Computed values

Formula  Space group  System  Functional  Calculated gap between filled and empty levels [eV]
ordered Sn0.0625Ge0.75Si0.1875  Pm  neutral Si vacancy defect (site 3 of 3), 32-atom simulation cell  GFN1-xTB (tight binding)  0.000